First-principles data

Within r2SCAN meta-GGA, a Ga atom (bonded to 5 O; 2.42 Å from the defect) at interstitial H (charge -1; as a hydroxyl; nearest metals In at 2.4 Å, Ga at 2.4 Å, Ga at 2.5 Å, Ga at 2.8 Å and Ga at 3.1 Å) in amorphous In-Ga-O with In:Ga = 1:1 (remark: such values missed their lab check; a learned potential made the glass; it may ionize in a larger cell; metals trap two of the electrons, and in HSE06 such forms are almost never as stable as charge +1) is found to have a ⁷¹Ga NMR quadrupolar coupling parameter C_Q of 13.8 MHz and a η (EFG) of 0.34.

Within DD-PBE0 on HSE06 geometries, As_Si–F_C in 4H-SiC (4H polytype, charge +1, spin 1/2, on the hexagonal site of Si and the quasi-cubic site of C, about C1 symmetry, nucleus: C with 4 Si at 1.87 to 1.89 Å, 4.62 Å from the atom with the most spin) is found to have an A_iso(¹³C) of 22.7 MHz, a ¹³C anisotropic hyperfine parameter b (A∥ = a + 2b) of 1.04 MHz and a site spin magnetisation (Voronoi-cell integration) of 0.013 electrons.

the gas-phase protolysis MoO2(acac)2 + HN(CH3)2 → MoO2(N(CH3)2)(acac) + Hacac (Hacac: acetylacetone (enol), acac: acetylacetonate) was studied in ωB97X-D3(BJ), where its ΔrS(298 K, 1 bar) equals 23.1 J/(mol K) and its ΣZPE(products) − ΣZPE(reactants) equals -1.3 kJ/mol.

Cl migration by the interstitial mechanism in Ni2Si (Pnma) (in the fastest direction, along [010], under 1 bar of Cl2, as if the solution stayed dilute and no compound formed) was studied in r2SCAN + harmonic transition-state theory (remark: not checked against measurements; the small cell strains the interstitial, raising its energy; the small cell strains the saddle, raising its energy; an unconverged hop may be higher), where its log10 permeability in atoms/(m·s) at 100 °C equals -72.7, its log10 permeability in atoms/(m·s) at 400 °C equals -32.5 and its log10 permeability in atoms/(m·s) at 800 °C equals -13.8.